Calculated properties

Zn3V2O8 in P-1, triclinic; HSE06 hybrid DFT; volume 13 Å³/atom
B3PAsSb in P3m1, trigonal; r2SCAN+SOC; hole effective mass m_h* harmonically averaged over directions 0.247 m₀